| Compound | Space group | System | Theory | Remark | Calculated band gap [eV] | observed |
|---|---|---|---|---|---|---|
| SnGe2S3 | P21/m | - | HSE06 | - | 0.4 | - |
| FeNiSn | F-43m | - | MS-PBEl | - | 0.0 | - |
| tetragonal Co₂HfSi₂ | I4/mmm | uniaxially strained by +3% along [110] | r2SCAN+rVV10 | - | 0.0 | - |
| tetragonal SrCaNi₈Sn₄ | I422 | biaxially strained by +2.4% in the (110) plane | MS-B86bl | - | 0.0 | - |
| cubic Ti₆Ga₂S | Fm3̄m | - | HISS+SOC | doubtful: the gap is so narrow that the bands may be crossed or inverted | 0.0 | - |
| TaV₂ Laves phase | Fd3̄m | - | WC | - | 0.0 | band gap 0 eV (C-15, a metal, no gap) |
| tetragonal La₂P | I4/mmm | biaxially strained by -2.25% in the (001) plane | LDA | - | 0.0 | - |
| orthorhombic SnSi₅Ge₆ | C222 | - | LAK | - | 1.0 | - |